First-principles data

Calculations on SrPtIn2 (space group Cmcm) with r2SCAN, from the Fermi surface yield a mean intraband plasma frequency of 4.23 eV.
Calculations on A15 V₃Sb with r2SCAN, from the Fermi surface yield a mean intraband plasma frequency of 1.87 eV.